crystal; space group; system; theory; remark; E_vac − E_VBM [eV]
Si2Te2I; P-1; sheet, 1 layer; DFT-LDA; -; 5.10
monoclinic BaSn2O3 (110); C2/c, No. 15; 10.0 Å film; HSE06 hybrid DFT; -; 4.35
chalcopyrite ZnSnN2; I-42d; (110) surface, 6.7 Å film; DFT (PBEsol); -; 5.51
trigonal Li6NCl3 (11-20); P-3m1, No. 164; 7.2 Å film; DFT-LDA; -; 3.81
hexagonal LaH3O3 (0001); -; 7.6 Å film; r2SCAN meta-GGA; -; 5.83
monoclinic InGaS2Se (010); Cm, No. 8; 7.6 Å film; DFT (PBEsol); -; 6.17
trigonal MgCdZnSe3 (11-20); P3m1, No. 156; 10.4 Å film; DFT (PBEsol); -; 5.78
orthorhombic ordered SnS0.5Se1.5; Pmn2_1, No. 31; two-dimensional (2D) nanosheet, 1 layer; HSE06+D3; doubtful; 6.60
SbSe; C2/m; sheet, 3 layers; HSE06+D3(BJ); -; 4.95
monoclinic KHfO3 (001); C2/c, No. 15; 8.3 Å film; HSE06 hybrid DFT; -; 6.40
trigonal YbAl2Ge2 (0001); P-3m1, No. 164; 6.7 Å film; HSE12s+SOC; -; 4.51
monoclinic barium titanium oxide (001); C2/c, No. 15; 5.9 Å film; TM; -; 5.43
tetragonal Mg3SnSe4 (100); I-42m, No. 121; 15.4 Å film; HSE06 hybrid DFT; -; 5.69
monoclinic Sn2Mo2S5Se3; Cm, No. 8; two-dimensional (2D) nanosheet, 1 layer; DFT-LDA; doubtful; 5.65
orthorhombic ordered Ga0.5Al0.5Sb (100); Pmn2_1, No. 31; 13.0 Å film; HSEsol+SOC; -; 4.96
monoclinic Hf4TiSSe9; Cm, No. 8; two-dimensional (2D) nanosheet, 1 layer; optB88-vdW; -; 5.70